Simulation summary

* MgSn3Br8 [#21]: r2SCAN+rVV10 shifted to the HSE06 gap na(589 nm) 3.04, refractive index n along [010] at λ = 589 nm 2.31, nc(589 nm) 3.03
* Sr2PtO4 [#142]: r2SCAN shifted to the HSE06 gap no(589 nm) 2.70, nc(589 nm) 2.33
* Sr4BiI5 [#12]: r2SCAN+rVV10 shifted to the HSE06 gap n(589 nm) at 43° from c 2.25, refractive index at 589 nm in a direction 27° from the a axis 2.28, refractive index n along [010] at λ = 589 nm 2.45
* WMoTe2Se2 [#164]: r2SCAN+rVV10 shifted to the HSE06 gap no(589 nm) 4.63, nc(589 nm) 3.66
* Li3Pm3ZrSe8 [R-3m]: r2SCAN+rVV10 shifted to the HSE06 gap no(589 nm) 3.04, nc(589 nm) 2.75
* C7H8O2S [P-1]: r2SCAN+rVV10 shifted to the HSE06 gap n(589 nm, E nearly ⊥ ac) 1.58, refractive index at 589 nm in a direction 3° from the a axis 1.93, n(589 nm) at 24° from c 2.13
* C9H6N2OS2 [#2]: r2SCAN+rVV10 shifted to the HSE06 gap refractive index at 589 nm in a direction 30° from the a axis 1.63, n(589 nm) at 32° from c 2.20, n(589 nm, E nearly ⊥ ac) 3.08
* Ho5O4(TeO3)2Cl3 [C2/m]: r2SCAN shifted to the HSE06 gap n(589 nm) at 21° from c 1.95, refractive index n along [010] at λ = 589 nm 1.99, refractive index at 589 nm in a direction 21° from the a axis 2.04
* Na2InAsTe4 [#10]: r2SCAN+rVV10 shifted to the HSE06 gap n(589 nm) nearly ⊥ ab 4.21, refractive index n along [010] at λ = 589 nm 5.19, refractive index at 589 nm in a direction 4° from the a axis 5.01
* BaSi2P2 [#105]: r2SCAN shifted to the HSE06 gap no(589 nm) 3.85, nc(589 nm) 3.59
* Na2NpO2Cl4 [#12]: r2SCAN shifted to the HSE06 gap n(589 nm) nearly ⊥ ab 1.70, refractive index at 589 nm in a direction 6° from the a axis 1.73, refractive index n along [010] at λ = 589 nm 1.75
* CH7N9 [#14]: r2SCAN+rVV10 shifted to the HSE06 gap n(589 nm) at 22° from c 1.45, refractive index n along [010] at λ = 589 nm 1.73, refractive index at 589 nm in a direction 51° from the a axis 1.74
* C12H12HoNaO12 [#20]: r2SCAN+rVV10 shifted to the HSE06 gap na(589 nm) 1.73, refractive index n along [010] at λ = 589 nm 1.83, nc(589 nm) 1.58
* C38H20N4O2 [#2]: r2SCAN+rVV10 shifted to the HSE06 gap n(589 nm) at 46° from c 0.83, refractive index at 589 nm in a direction 18° from the a axis 1.37, 589 nm refractive index along an indicatrix axis inclined at 25° to b 2.48
* Rb3PuBr7 [Cm]: r2SCAN+rVV10 shifted to the HSE06 gap refractive index at 589 nm in a direction 42° from the a axis 1.86, refractive index n along [010] at λ = 589 nm 1.94, n(589 nm) at 22° from c 2.07
* Ba2Sr3Sb4 [#14]: r2SCAN+rVV10 shifted to the HSE06 gap refractive index at 589 nm in a direction 52° from the a axis 3.74, refractive index n along [010] at λ = 589 nm 3.99, n(589 nm) at 29° from c 4.08
* BiGaO3 [#14]: r2SCAN shifted to the HSE06 gap refractive index n along [010] at λ = 589 nm 2.15, nc(589 nm) 2.17, refractive index along a* (λ = 589 nm) 2.27
* Na3Nd2DySe6 [#12]: r2SCAN+rVV10 shifted to the HSE06 gap refractive index at 589 nm normal to the ab plane 2.43, refractive index n along [010] at λ = 589 nm 2.62, na(589 nm) 2.62
* RbKMoS4 [#11]: r2SCAN+rVV10 shifted to the HSE06 gap n(589 nm) at 37° from c 2.55, refractive index at 589 nm in a direction 16° from the a axis 2.68, refractive index n along [010] at λ = 589 nm 2.73
* hexagonal K3Bi [#194]: r2SCAN+rVV10 shifted to the HSE06 gap no(589 nm) 3.06, nc(589 nm) 2.67
* Rb2TlIrO4 [#119]: r2SCAN shifted to the HSE06 gap no(589 nm) 2.18, nc(589 nm) 1.68
* CsTlCaBr6 [#149]: r2SCAN+rVV10 shifted to the HSE06 gap no(589 nm) 1.93, nc(589 nm) 1.88
* CsAcSeS [R3m]: r2SCAN+rVV10 shifted to the HSE06 gap no(589 nm) 2.24, nc(589 nm) 2.17
* SrPu4O12 [#12]: r2SCAN shifted to the HSE06 gap nc(589 nm) 2.33, refractive index n along [010] at λ = 589 nm 2.83, refractive index along a* (λ = 589 nm) 3.22